Computed values

TiAlN2 [I41/amd], Ar trapped at a vacancy of Al by r2SCAN+rVV10 on rescaled r2SCAN geometries (remark: not checked against measurements; the small cell strains the interstitial, raising its energy; the lone vacancy reconstructs, with one Ti atom moved from its own site to a site of Al) -> log10 of the vacancies per host atom needed to trap half of the Ar (100 °C) -74.4, log10 of the vacancies per host atom needed to trap half of the Ar (400 °C) -41.2, log10 of the vacancies per host atom needed to trap half of the Ar (800 °C) -25.8